Simulation summary

## reaction Ru(dmbd)(CO)* → Ru(dmbd)* + CO* on Ru(10-15), dmbd: 2,3-dimethylbutadiene
RPBE//rev-vdW-DF2 results
E_a from the adsorbed reactant: 0.16 eV